SnPt3S4Se4 (space group Cm, no. 8); r2SCAN+D3(BJ); directional harmonic mean hole mass ⟨1/mh*⟩⁻¹ 0.890 m₀
beta-cristobalite silicon dioxide (space group I-42d, no. 122); GGA-PBEsol; calculated widest band gap in the vicinity of the Fermi level 5.800 eV; calculated electronic gap between occupied and empty levels 5.800 eV [expt.: SiO2 (phase not stated): band gap 9.0 eV (300 K)]
ScMnNi3Cu3 (space group R3, no. 146); GGA-PBEsol; density of states N(E) averaged over approximately EF ± 0.4 eV 0.636 states/eV per atom; spin polarization P close to the Fermi level -0.89 %; max. atomic spin moment ms 3.439 μ_B; enthalpy of mixing ΔH_mix from the R32 end members Sc2Ni3Cu3 and Mn2Ni3Cu3 12.45 meV/atom
RbAg3Te2 (space group P-3m1, no. 164), neutral H(i) defect, vs. pure elements, 36 atoms/cell; r2SCAN meta-GGA; defect formation energy 1.32 eV
TiGeSe4 (space group I41/a, no. 88); PET-MAD-S 1.6 (machine-learned potential); volume 21.5 Å³/atom
Hf2ZrVS8 (space group P2/m, no. 10), P(S) defect (next to 2 Hf and 1 V), site fraction 1/16; PBEsol+DMFT; largest persistent d-electron local moment in the paramagnet 1.085 μ_B; largest instantaneous d-shell moment m_inst 1.936 μ_B
Hf3Ni4Ge2Si2 (space group C2/m, no. 12); HSE06 hybrid DFT; density of states N(E) averaged over approximately EF ± 0.4 eV 0.248 states/eV per atom
Cs2Bi2O5 (space group P1, no. 1); GGA-PBEsol (remark: doubtful: a reported test of magnetic order or of stability may not show what is said of it); ΔEf -1.30 eV per atom
K2NaZnF6 (space group I4/m, no. 87), Cd(Zn) defect, site fraction 1/4; DFT-LDA (remark: doubtful: it includes the strain energy of another functional's geometry); energy of substitution 1.50 eV
K2Ba2Hg2BiSb (space group P-4m2, no. 115); r2SCAN+D3(BJ); directional harmonic mean hole mass ⟨1/mh*⟩⁻¹ 0.319 m₀
Sc3AlAs4S16 (space group I-4, no. 82); r2SCAN+D3(BJ)-ATM; average electronic part of the relative permittivity 5.450; direction-averaged n(0) 2.334
Ba3Mg4La (110) (space group P4/mmm, no. 123), d_slab = 14.6 Å; HSE06 hybrid DFT; calculated bandgap 0.00 eV
Zr2MoRh (space group P4/mmm, no. 123), neutral V(Rh) defect, vs. pure elements, 32 atoms/cell; MACE-MPA-0 (machine-learned potential); defect formation energy 2.34 eV
BaAuIn3 (space group I4mm, no. 107), neutral Au(i) defect, 25-atom simulation cell; r2SCAN meta-GGA; max. displacement of host atoms 0.482 angstrom
SnSi6 (space group C2/m); HSE06 hybrid DFT; calculated widest band gap in the vicinity of the Fermi level 0.660 eV; calculated electronic gap between occupied and empty levels 0.660 eV
CrIr2Rh (space group I-4m2, no. 119); DFT-LDA; density of states N(E) averaged over approximately EF ± 0.4 eV 0.998 states/eV per atom; spin polarization P close to the Fermi level 13.58 %; max. atomic spin moment ms 1.069 μ_B
Sc3S2 (0001) (space group R-3c, no. 167), d_slab = 11.7 Å; DFT-LDA; density of states N(E) averaged over approximately EF ± 0.2 eV 1.006 states/eV per atom
hexagonal-diamond germanium, Fe(Ge) defect, site fraction 1/48; DFT-LDA (remark: doubtful: it includes the strain energy of another functional's geometry); energy of substitution 1.78 eV
Ba3MnSn2O9 (space group P-3m1, no. 164), Nb(Sn) defect, site fraction 1/4; SOGGA (remark: doubtful: it includes the strain energy of another functional's geometry); energy of substitution -4.35 eV
MgLaCu (space group P-62m, no. 189), neutral V(La) defect, 27-atom simulation cell; vdW-DF-cx; density of states N(E) averaged over approximately EF ± 0.4 eV 0.876 states/eV per atom
scheelite-type calcium molybdate (space group I41/a, no. 88), Ir(Ca) defect, site fraction 1/8; r2SCAN+rVV10; energy of substitution 10.49 eV
Ag5Al7 (space group Pm, no. 6), neutral V(Ag) defect (site 3 of 4), 24-atom simulation cell; r2SCAN+SOC; density of states N(E) averaged over approximately EF ± 0.4 eV 0.287 states/eV per atom
copper germanium sulfide (space group Imm2, no. 44), P(S) defect (next to 3 Cu and 1 Ge), site fraction 1/15; MACE-MPA-0 (machine-learned potential); energy of substitution 0.66 eV
V4Co5 (space group I4/mmm); SevenNet-0 (machine-learned potential); volume 11.4 Å³/atom